{"formula": "SrBi2O4", "sg": "C2/m", "xc": "r2SCAN+rVV10", "largest principal effective mass of holes [m₀]": 23.81, "energy separation to the next band at the valence band maximum [eV]": 0.39, "minimum interband spacing to the next-higher band over near-edge electron states [eV]": 0.24, "closest approach in energy of the top valence band to the next lower band around the VBM [eV]": 0.16}
{"formula": "WCu2Te4", "sg": "I-42m, tetragonal", "xc": "r2SCAN+rVV10", "formation energy per atom [eV per atom]": -0.06}
{"formula": "MgHg2Se3", "sg": "P3m1", "xc": "optB86b-vdW", "total magnetic moment per atom [μ_B/atom]": 0.00}
{"formula": "AlTh2LiSi2", "sg": "P-6m2, hexagonal", "xc": "phonons alone in r2SCAN, at 300 K", "electron λ_mfp (300 K, r2SCAN) [nm]": 14.0}
{"formula": "ZrSiTe (zirconium silicon telluride)", "sg": "I4/mmm, tetragonal", "xc": "r2SCAN+rVV10", "formation energy per atom [eV per atom]": -0.85}
{"formula": "CsKSe3", "sg": "Cmc21", "xc": "r2SCAN+rVV10", "formation energy per atom [eV per atom]": -0.95}
{"formula": "CaMgSi2P4", "sg": "C2", "xc": "r2SCAN+rVV10", "computed bandgap energy [eV]": 1.34}
{"formula": "NaBa2Au3", "sg": "P-3m1", "xc": "r²SCAN", "solar absorptance α_s (flat surface) [%]": 49, "LSPR quality factor −ε′/ε″ (λ = 633 nm)": 0.12, "reflectivity at 633 nm [%]": 25, "visible light transmittance of a 10 nm thick film [%]": 73}
{"formula": "Be2Ti3ScSi4", "sg": "Cm, monoclinic", "xc": "r²SCAN", "volume [Å3/atom]": 13.9}
{"formula": "CuLa2Ge6", "sg": "Amm2, orthorhombic", "xc": "r²SCAN", "√⟨v_F²⟩ [10⁵ m/s]": 6.24, "plasma frequency anisotropy ω_p,mid/ω_p,min": 1.7}
{"formula": "BiBF6", "sg": "P1, triclinic", "xc": "a learned potential, which relaxed it where DFT didn't", "volume from machine-learning force field relaxation without DFT refinement [Å3/atom]": 13.81, "ML-potential formation energy at its own relaxed geometry [eV per atom]": -2.710, "energy above the convex hull after relaxation with a machine-learned potential alone [meV per atom]": 9}
{"formula": "monoclinic molybdenum dioxide", "sg": "P21/c, monoclinic", "xc": "r²SCAN", "energy width of the hyperbolic regime [eV]": 0.00, "chroma C*": 26, "L*": 56, "a* (+ red, − green)": 23, "b*": 12, "minimum plasma energy over polarizations [eV]": 1.79}
{"formula": "CdPdSb", "sg": "F-43m, cubic", "xc": "r²SCAN", "solar absorptance α_s (flat surface) [%]": 41, "LSPR quality factor −ε′/ε″ (λ = 633 nm)": 0.00, "reflectivity at 633 nm [%]": 41, "visible light transmission (VLT) at 10 nm film thickness [%]": 32, "difference in reflectivity between polarization directions at a wavelength of 633 nm [points]": 0, "principal plasma energy ratio ħω_p,mid/ħω_p,max": 1}
{"formula": "Ba3Ge2C6H3", "sg": "R3m, rhombohedral", "xc": "r²SCAN", "computed bandgap energy [eV]": 0.00}
{"formula": "ReSbO6", "sg": "R-3, rhombohedral", "xc": "r2SCAN, of the electrons alone, at long wavelengths", "refraction index": 2.468, "linear birefringence": 0.057}
{"formula": "AuAgSe", "sg": "Cmcm, orthorhombic", "xc": "HSE06", "volume [Å3/atom]": 24.9}
{"formula": "NiAs-type MnSe", "sg": "P63/mmc", "case": "transition: Néel", "xc": "r2SCAN linear response, Monte Carlo", "Néel point calculated by the linear-response method [K]": 480, "observed": "MnSe (Fm-3m): Néel temperature = 160 K (lower of two listed transition temperatures)"}
{"formula": "InCs3P2", "sg": "Ibam, orthorhombic", "xc": "HSE06", "computed bandgap energy [eV]": 1.43}
{"formula": "Nb2AgLiO6", "sg": "R3, rhombohedral", "xc": "r2SCAN+rVV10", "total magnetic moment per atom [μ_B/atom]": 0.00}
{"formula": "BaAl3Ge", "sg": "I4mm", "case": "wavelength: 200, thickness: 10", "xc": "r²SCAN", "chroma C*": 1, "solar absorptance α_s (flat surface) [%]": 42, "visible light transmission (VLT) at 10 nm film thickness [%]": 17, "energy width of the hyperbolic regime [eV]": 0.00, "difference in reflectivity between polarization directions at a wavelength of 200 nm [points]": 1}
{"formula": "C54 titanium disilicide", "case": "wavelength: 633, thickness: 10", "xc": "PBEsol", "minimum plasma energy over polarizations [eV]": 4.91, "principal plasma energy ratio ħω_p,mid/ħω_p,max": 0.99, "reflectivity at 633 nm [%]": 50, "LSPR quality factor −ε′/ε″ (λ = 633 nm)": 0.00, "L*": 76, "a* (+ red, − green)": 0.00}
{"formula": "BaSnS2", "sg": "Cc", "xc": "a fit to the RPA's screening (on r2SCAN's bands)", "inverse screening length [Å⁻¹]": 1.20}
{"formula": "CsHg2ScCl6", "sg": "I-4m2", "xc": "r2SCAN+rVV10", "volume [Å3/atom]": 36.5}
{"formula": "NiAs-type TiSb", "sg": "P63/mmc", "xc": "r²SCAN", "solar absorptance α_s (flat surface) [%]": 52, "LSPR quality factor −ε′/ε″ (λ = 250 nm)": 0.13, "reflectivity at 250 nm [%]": 46, "visible light transmission (VLT) at 10 nm film thickness [%]": 24, "difference in reflectivity between polarization directions at a wavelength of 250 nm [points]": 11, "principal plasma energy ratio ħω_p,mid/ħω_p,max": 0.48}